interstitial O atom at the boundary between fcc Ir grains meeting on (1 $\bar{4}$ 1)/($\bar{1}$1 $\bar{4}$ 5), asymmetric Σ27, 35.4°, MLIP stability rank 88/123 (rank 1 most stable), solute coverage 1.06 atoms/nm² | LAK + Landauer transport (remark: the same calculation in r2SCAN missed its lab check on pure metals' clean boundaries) | added area-specific resistance vs. the undoped boundary: 0.043 fΩ m² | Sharvin-corrected specific resistance: 0.692 fΩ m² | mean probability of electron backscattering into the (1 $\bar{4}$ 1) grain for incidence from that grain: 58.5 % | mean probability of electron backscattering into the ($\bar{1}$1 $\bar{4}$ 5) grain for incidence from that grain: 57.7 % | Landauer G/A: 0.8396 ×10¹⁵ S/m²